Crystal & Space group & Functional & Result \\
\hline
La4Bi2S9 & Pnma & r²SCAN+rVV10 & mean Bader charge (La) 1.92 e; mean Bader charge (Bi) 1.39 e; mean Bader charge (S) -1.16 e \\
C11H22INO2 & P2_1, #4 & r²SCAN+rVV10 & mean Bader charge (C) 0.19 e; mean Bader charge (H) 0.09 e; mean Bader charge (O) -1.17 e; mean Bader charge (N) -1.01 e; mean Bader charge (I) -0.71 e \\
CaGa2Al4 & Cmmm & r2SCAN & mean Bader charge (Ca) 1.38 e; mean Bader charge (Ga) -1.68 e; mean Bader charge (Al) 0.50 e \\
BaYGa2 & P4/mmm & r2SCAN & mean Bader charge (Ba) 1.10 e; mean Bader charge (Y) 1.51 e; mean Bader charge (Ga) -1.30 e \\
trifluorophenylboronic acid & P-1, #2 & r²SCAN+rVV10 & mean Bader charge (C) 0.19 e; mean Bader charge (H) 0.37 e; mean Bader charge (B) 2.31 e; mean Bader charge (O) -1.44 e; mean Bader charge (F) -0.68 e \\
AuP2 & Cmmm & r2SCAN & mean Bader charge (Au) -0.07 e; mean Bader charge (P) 0.03 e \\
FeAsO & P21/c & r2SCAN & mean Bader charge (Fe) 1.04 e; mean Bader charge (As) 0.18 e; mean Bader charge (O) -1.21 e \\
Nb2RhIr3 & Cmmm & r2SCAN & mean Bader charge (Nb) 1.51 e; mean Bader charge (Rh) -0.34 e; mean Bader charge (Ir) -0.89 e \\
LaAg2Au2 & I4/mmm, #139 & r2SCAN & mean Bader charge (La) 1.68 e; mean Bader charge (Ag) 0.01 e; mean Bader charge (Au) -0.84 e \\
C10H8O2 & P-1, #2 & r²SCAN+rVV10 & mean Bader charge (C) 0.17 e; mean Bader charge (H) 0.09 e; mean Bader charge (O) -1.22 e \\
VCrPd4 & P4/mmm, #123 & r2SCAN & mean Bader charge (V) 1.07 e; mean Bader charge (Cr) 0.86 e; mean Bader charge (Pd) -0.48 e \\
MgPd6In3 & P2_1/m, #11 & r2SCAN & mean Bader charge (Mg) 1.59 e; mean Bader charge (Pd) -0.60 e; mean Bader charge (In) 0.66 e \\
HfTeO5 & C2/c, #15 & r2SCAN & mean Bader charge (Hf) 2.79 e; mean Bader charge (Te) 3.58 e; mean Bader charge (O) -1.27 e \\
DyPdSb & P6_3mc, #186 & r2SCAN & mean Bader charge (Dy) 1.62 e; mean Bader charge (Pd) -0.89 e; mean Bader charge (Sb) -0.73 e \\
CaMnSb2 & P4/nmm, #129 & r²SCAN+rVV10 & mean Bader charge (Ca) 1.41 e; mean Bader charge (Mn) 0.59 e; mean Bader charge (Sb) -1.00 e \\
C6H4BrNO & P2_1/c, #14 & r²SCAN+rVV10 & mean Bader charge (C) 0.35 e; mean Bader charge (H) 0.12 e; mean Bader charge (O) -1.17 e; mean Bader charge (N) -1.30 e; mean Bader charge (Br) -0.10 e \\
Ca2RhIrO6 & C2/m, #12 & r2SCAN & mean Bader charge (Ca) 1.59 e; mean Bader charge (Rh) 1.48 e; mean Bader charge (Ir) 1.80 e; mean Bader charge (O) -1.08 e \\
GeNb4Se8 & P6_3/mmc, #194 & r2SCAN & mean Bader charge (Ge) 0.81 e; mean Bader charge (Nb) 1.44 e; mean Bader charge (Se) -0.82 e \\
In2Sn5 & Immm & r2SCAN & mean Bader charge (In) 0.12 e; mean Bader charge (Sn) -0.05 e \\
BaNi5Sb2 & Immm & r2SCAN & mean Bader charge (Ba) 1.17 e; mean Bader charge (Ni) -0.18 e; mean Bader charge (Sb) -0.13 e \\
Y2Ir3Al9 & C2/c & r2SCAN & mean Bader charge (Y) 1.56 e; mean Bader charge (Ir) -5.13 e; mean Bader charge (Al) 1.36 e \\
Cr6RuSi & Pm-3, #200 & r2SCAN & mean Bader charge (Cr) 0.40 e; mean Bader charge (Ru) -1.42 e; mean Bader charge (Si) -1.00 e \\
La2Ni12P7 & P-6, #174 & r2SCAN & mean Bader charge (La) 1.49 e; mean Bader charge (Ni) 0.12 e; mean Bader charge (P) -0.63 e \\
In5Se6 & C2/m, #12 & r²SCAN+rVV10 & mean Bader charge (In) 1.03 e; mean Bader charge (Se) -0.86 e \\
BaMg3Rh2 & P6/mmm, #191 & r2SCAN & mean Bader charge (Ba) 1.13 e; mean Bader charge (Mg) 1.37 e; mean Bader charge (Rh) -2.62 e \\
Ta6Mo3Ir & P2_1/m, #11 & r2SCAN & mean Bader charge (Ta) 0.57 e; mean Bader charge (Mo) -0.55 e; mean Bader charge (Ir) -1.78 e \\
La4Ti9Si4O30 & C2/m & r²SCAN+U & mean Bader charge (La) 2.24 e; mean Bader charge (Ti) 2.26 e; mean Bader charge (Si) 3.33 e; mean Bader charge (O) -1.42 e \\
alpha-distrontium diphosphate & - & r2SCAN & mean Bader charge (Sr) 1.70 e; mean Bader charge (P) 3.87 e; mean Bader charge (O) -1.59 e \\
La3MgAlTe7 & P6_3, #173 & r²SCAN+rVV10 & mean Bader charge (La) 1.75 e; mean Bader charge (Mg) 1.64 e; mean Bader charge (Al) 2.01 e; mean Bader charge (Te) -1.27 e \\
CaMg2Cu9 & P6_3/mmc, #194 & r2SCAN & mean Bader charge (Ca) 1.38 e; mean Bader charge (Mg) 1.55 e; mean Bader charge (Cu) -0.50 e \\
Nb12In3Ga & Pmmm, #47 & r2SCAN & mean Bader charge (Nb) 0.27 e; mean Bader charge (In) -0.80 e; mean Bader charge (Ga) -0.82 e \\
Ba3GeAs & P2_1/m, #11 & r²SCAN+rVV10 & mean Bader charge (Ba) 1.04 e; mean Bader charge (Ge) -1.25 e; mean Bader charge (As) -1.88 e \\